Computed values

We ran r2SCAN+rVV10 on Cu5TeS4 [P-3m1] and found that its theoretical density is 5.30 g/cm^3, its E_hull (compound itself excluded from the hull) is 38 meV/atom, its cohesion energy is 3.76 eV per atom and its DOS at EF is 0.45 per eV per atom.
When MnFeSi5 [P4/nmm] is calculated with r2SCAN meta-GGA, the theoretical density is 4.54 g/cm^3, the E_hull (compound itself excluded from the hull) is 126 meV/atom, the cohesion energy is 4.56 eV per atom and the DOS at EF is 0.27 per eV per atom.
We ran r2SCAN meta-GGA on rhombohedral AsI3 [R-3] and found that its theoretical density is 4.43 g/cm^3, its E_hull (compound itself excluded from the hull) is -65 meV/atom and its cohesion energy is 1.87 eV per atom. In the lab, it shows a density of 4.69 g/cm³ (298 K) and a cohesive energy of 1.76 eV per atom (heats of formation).
When Ag2S2O5 [#5] is calculated with r2SCAN+rVV10, the theoretical density is 4.62 g/cm^3, the E_hull (compound itself excluded from the hull) is 60 meV/atom and the cohesion energy is 3.90 eV per atom.
When NiFeHfO5 [#9] is calculated with r2SCAN+U, the theoretical density is 7.00 g/cm^3 and the E_hull (compound itself excluded from the hull) is 163 meV/atom.
We ran r2SCAN meta-GGA on Si2BAs [#33] and found that its theoretical density is 3.64 g/cm^3 and its E_hull (compound itself excluded from the hull) is 19 meV/atom.
We ran r2SCAN meta-GGA on AlBN2 [#14] and found that its theoretical density is 2.84 g/cm^3, its E_hull (compound itself excluded from the hull) is 161 meV/atom and its cohesion energy is 6.18 eV per atom.
When Co4GeSi [Pbam] is calculated with DFT (PBEsol), the theoretical density is 8.70 g/cm^3, the E_hull (compound itself excluded from the hull) is 38 meV/atom and the DOS at EF is 0.84 per eV per atom.
We ran r2SCAN meta-GGA on Co2In2Si3 [#164] and found that its theoretical density is 6.36 g/cm^3, its E_hull (compound itself excluded from the hull) is 57 meV/atom and its DOS at EF is 0.34 per eV per atom.
When Zn2ZrGeN4 [#31] is calculated with r2SCAN meta-GGA, the theoretical density is 5.86 g/cm^3, the E_hull (compound itself excluded from the hull) is 52 meV/atom and the cohesion energy is 4.64 eV per atom.
When La2Co2S5 [#6] is calculated with r2SCAN+rVV10, the theoretical density is 4.65 g/cm^3, the E_hull (compound itself excluded from the hull) is 60 meV/atom and the cohesion energy is 5.33 eV per atom.
We ran r2SCAN meta-GGA on La3Rh2Ge4 [C2/m] and found that its theoretical density is 7.55 g/cm^3, its E_hull (compound itself excluded from the hull) is 31 meV/atom, its cohesion energy is 5.19 eV per atom and its DOS at EF is 0.45 per eV per atom.
When Bi2PoTe2 [P21/m] is calculated with r2SCAN+rVV10, the theoretical density is 8.23 g/cm^3, the E_hull (compound itself excluded from the hull) is -1 meV/atom and the cohesion energy is 2.75 eV per atom.
We ran r2SCAN meta-GGA on Sr3YSb3 [R3] (no spin) and found that its theoretical density is 5.06 g/cm^3 and its cohesion energy is 3.74 eV per atom.
When Ge2Se3 [#166] is calculated with rev-vdW-DF2, the theoretical density is 5.69 g/cm^3, the E_hull (compound itself excluded from the hull) is 23 meV/atom and the DOS at EF is 0.48 per eV per atom.
We ran r2SCAN meta-GGA on CrRuAl3 [#221] and found that its theoretical density is 5.37 g/cm^3, its E_hull (compound itself excluded from the hull) is 198 meV/atom, its cohesion energy is 4.47 eV per atom and its DOS at EF is 0.32 per eV per atom.
When VWSi2 [#31] is calculated with r2SCAN meta-GGA, the theoretical density is 8.95 g/cm^3, the E_hull (compound itself excluded from the hull) is 55 meV/atom, the cohesion energy is 5.87 eV per atom and the DOS at EF is 0.29 per eV per atom.
When InGaSe [P-3m1] is calculated with r2SCAN+rVV10, the theoretical density is 5.78 g/cm^3, the E_hull (compound itself excluded from the hull) is 7 meV/atom, the cohesion energy is 3.24 eV per atom and the DOS at EF is 0.13 per eV per atom.
We ran r2SCAN+rVV10 on Na3MgTaO5 [#2] and found that its theoretical density is 5.28 g/cm^3, its E_hull (compound itself excluded from the hull) is 22 meV/atom and its cohesion energy is 5.41 eV per atom.
We ran DFT (PBEsol) on Ca2NiRh5B2 [#127] and found that its theoretical density is 8.42 g/cm^3, its E_hull (compound itself excluded from the hull) is 88 meV/atom and its DOS at EF is 0.79 per eV per atom.
When triphosphorus pentanitride [#33] is calculated with r2SCAN meta-GGA, the theoretical density is 2.94 g/cm^3, the E_hull (compound itself excluded from the hull) is 26 meV/atom and the cohesion energy is 4.66 eV per atom. As measured, P3N5 (γ, Imm2) has a density of 3.65 g/cm³.
When Fe2ScSbS5 [P21/c] is calculated with r2SCAN+rVV10, the theoretical density is 4.21 g/cm^3, the E_hull (compound itself excluded from the hull) is 104 meV/atom and the cohesion energy is 4.44 eV per atom.
We ran r2SCAN+rVV10 on GeSiSe4 [#23] and found that its theoretical density is 4.04 g/cm^3, its E_hull (compound itself excluded from the hull) is 32 meV/atom and its cohesion energy is 3.65 eV per atom.
When RbMo3Se3 [#176] is calculated with r2SCAN+rVV10, the theoretical density is 6.09 g/cm^3, the E_hull (compound itself excluded from the hull) is -82 meV/atom and the cohesion energy is 4.69 eV per atom.